Compound & Symmetry & Case & Theory & Remark & Result \\
\hline
reaction Ta(NH3)Cp2* → Ta(NH3)(Cp)* + (Cp)* on N-terminated ε-TaN(10-11) & - & - & optB88-vdW//rev-vdW-DF2 & the same calculation in rev-vdW-DF2 missed its lab check; a much lower path may exist; an earlier saddle may be higher; only an estimate, as no saddle converged & barrier height from the adsorbed reactant to the transition state 0.96 eV \\
monoclinic hafnia & No. 14 & S-H pair (S$_{O}$–H$_{i}$), on O bonded to 3 Hf at 2.08 Å on average, magnetization 0 μB per cell at charge +1 and 1 μB per cell at charge 0 & HSE & one charge is never the lowest (negative U); such values missed their lab check & energy released on relaxing charge state +1 from the equilibrium geometry of charge state 0 to its own 0.97 eV; Huang–Rhys factor on the q = +1 potential energy surface, starting from the q = 0 structure 25; effective harmonic phonon energy of the q = +1 potential energy curve in the +1/0 configuration coordinate diagram 31 meV; effective harmonic phonon energy of the q = 0 potential energy curve in the +1/0 configuration coordinate diagram 28 meV \\
AlH(CH3)2 adsorbed on Al-terminated Al3Ta(110) precovered with 17.2 Al per nm² & - & 1.4 nm² cell & optB88-vdW//rev-vdW-DF2 & the same calculation in rev-vdW-DF2 missed its lab check on clean surfaces & adsorbate binding energy (negative = attractive) -1.21 eV; ΔE$_{ads}$ relative to the clean surface (positive = weaker adsorption) 0.44 eV \\
cubic BN (F-43m) with a 6.25% Se fraction on the N sublattice (5.3×10²¹ cm⁻³) & - & periodic dopants in charge state q = 0, undoped lattice parameters from r2SCAN, w/o SOC & r²SCAN & not checked against measurements & electron–dopant coupling strength (RMS matrix element × cell volume, Δk = 1.74 Å⁻¹, 0.00 eV from the CB edge) 46 eV Å³ \\
H-decorated O vacancy near the Al$_{2}$O$_{3}$ interface on the In-terminated InP(001) surface & - & 0.1 Å into the amorphous Al2O3 from interface 1, the upper cation-terminated (001) face of InP against Al2O3 & HSE & one site in one model; the passivant doesn't stay bonded at the defect & total spin magnetisation in charge state +3 0.00 μB; d$_{min}$ of the H atom (bond to O, q = +3) 0.969 Å; intrinsic atomic orbital (IAO) partial charge of H in charge state +3 0.39 e \\
nitrogen dangling bond with three Ga neighbours plus an added F atom, near the interface of an Al$_{2}$SiO$_{5}$ on GaN(0001) stack & - & interface 2 (Al$_{2}$SiO$_{5}$ on N-polar GaN(000$\bar{1}$)), 1.2 Å into the GaN & HSE & one site in one model; the passivant doesn't stay bonded at the defect; the defect moves or rebonds away from this site; its depth differs with its charge & total spin magnetisation in charge state -1 1 μB; d$_{min}$ of the F atom (bond to Al, q = -1) 1.713 Å; intrinsic atomic orbital (IAO) partial charge of F in charge state -1 -0.58 e; Hirshfeld spin population of the most spin-polarized atom, N, charge state -1 0.77 μB \\
AlH(CH$_{3}$)$_{2}$* → Al(CH$_{3}$)$_{2}$* + H* on Al-precovered Al/Ir-terminated IrAl(110) (3.9 Al/nm²) & - & surface cell area 1.02 nm² & rev-vdW-DF2 & this method puts whole depositions too far uphill; it may split as it lands & energy of reaction with all species adsorbed separately -0.88 eV \\
hexagonal La$_{2}$O$_{3}$(0001) hydroxylated to 10.0 OH/nm² & - & reaction O-H* + TiCl4 → O-TiCl3* + HCl (first ligand exchange), 1.20 nm² surface cell & ωB97M-V//r2SCAN+rVV10 & not checked against measurements; other bonds change too & adsorption energy before reaction, E(adsorbed) − E(separated) -3.82 eV \\
amorphous gallium-zinc oxide (1:5 Ga:Zn) & - & Ga atom (neighbours O at 1.84, 1.86 and 1.87 Å; H at 1.62 Å; nearest metal Zn at 3.04 Å; 1.62 Å from the defect) at an O vacancy holding one H (charge -1; as H on metal; the missing O was bonded to 2 Ga and 1 Zn; nearest metals Ga at 1.6 Å, Zn at 2.0 Å, Ga at 2.9 Å, Zn at 3.0 Å and Zn at 3.3 Å) & HSE06 on r2SCAN geometries & such values missed their lab check; a learned potential made the glass; metals trap two of the electrons, and in HSE06 such forms are almost never as stable as charge +1; the sign means little, as η is near 1 & C_Q(⁷¹Ga) -9.7 MHz; asymmetry η$_{Q}$ of the quadrupole coupling tensor 0.88 \\
cubic gallium(III) arsenide & - & substitutional Ir on the Ga site (Ir$_{Ga}$), charge +1, spin 1/2, about C3v symmetry, nucleus: As with 1 Ir at 2.40 Å and 3 Ga at 2.48 Å, 2.4 Å from the atom with the most spin & HSE & sensitive to the k-mesh; rough, as it's sensitive to the k-mesh; the isotropic part lacks core polarization; in a test radical the isotropic part was over 25% off the all-electron value & isotropic part of the ⁷⁵As hyperfine interaction 184 MHz; ⁷⁵As dipolar hyperfine coupling A$_{dip}$ (A∥ = A$_{iso}$ + 2A_dip) 49.2 MHz \\
zinc-blende aluminum arsenide & - & C-H pair (C$_{As}$–H$_{i}$), charge 0, C3v symmetry, local vibrational mode: the 3rd highest of 9, a bend or wag of H across its bond to C, 2-fold degenerate & r²SCAN & - & H→D isotope shift of the defect's harmonic vibrational frequency -115.2 1/cm; harmonic H/D frequency ratio with the defect's H replaced by D 1.257; harmonic vibrational frequency shift on substituting ¹³C for the defect's ¹²C -5.3 1/cm \\
wurtzite GaN & P63mc & Cd on Ga's site next to Mn on Ga's site, charge 0, spin 3/2, about Cs symmetry, nucleus: Ga with 4 N at 1.93 to 1.96 Å, 3.21 Å from the atom with the most spin, mean of 2 alike & PBEsol on HSE06 geometries & - & ⁶⁹Ga nuclear quadrupole coupling eQV_zz/h 13.4 MHz; net unpaired spin inside the atomic Voronoi polyhedron 0.016 electrons \\